First-principles data

AlN (space group P63mc) doped with 1.3×10²¹ cm⁻³ Sb (2.78% of the N sublattice), non-SOC calculation, ordered array of neutral impurities, host at its undoped r2SCAN lattice constants by TASK on r2SCAN geometries (remark: not checked against measurements) -> computed in-gap impurity band centroid above the valence band edge 1.84 eV, computed lowest energy of the dopant-induced band in the gap, referenced to the top of the valence band 1.57 eV, computed upper edge of the dopant-induced band in the gap with respect to the valence-band maximum 2.21 eV, electron occupancy of the impurity band in the bandgap 100 %, percentage antimony character of the dopant-induced band in the gap 51 %, contribution of the atoms neighboring Sb to the in-gap impurity band 12 %
Pb-doped ZnO (P63mc, 1.39% of Zn sites substituted, 5.9×10²⁰ cm⁻³), non-SOC calculation, ordered array of neutral impurities, host at its undoped r2SCAN lattice constants by TASK on r2SCAN geometries (remark: not checked against measurements) -> computed in-gap impurity band centroid above the valence band edge 0.58 eV, computed lowest energy of the dopant-induced band in the gap, referenced to the top of the valence band 0.48 eV, computed upper edge of the dopant-induced band in the gap with respect to the valence-band maximum 0.60 eV, electron occupancy of the impurity band in the bandgap 100 %, percentage lead character of the dopant-induced band in the gap 23 %, contribution of the atoms neighboring Pb to the in-gap impurity band 57 %